First-principles data

According to r2SCAN+rVV10, C15H10Cl4N2O5 (P-1) has a nearest-neighbour C–Cl distance of 1.71 angstrom.
At the DFT-r2SCAN level, La2Pd6B (R-3m) shows a bulk modulus B0 of 124 GPa.
According to r2SCAN+U, VSb2F8 (C2/c) has a F 2p orbital occupancy per atom of 5.6 and a DOS-weighted average of E − E_VBM over occupied F 2p states of -6.25 eV.
According to DFT-r2SCAN, TbPdSb (P63/mmc) (remark: 4f levels left out) has a calculated band-gap energy (incl. SOC) of 0.00 eV.